We ran r2SCAN meta-GGA on Cu₂P₃O₁₀ (P2₁/m) and found that its site-resolved magnetic moment (Cu) is 0.92 μ_B. When BaVMo₂O₈ (P3̄m1) is calculated with r2SCAN+U, the site-resolved magnetic moment (V) is 2.01 μ_B and the site-resolved magnetic moment (Mo) is 0.11 μ_B.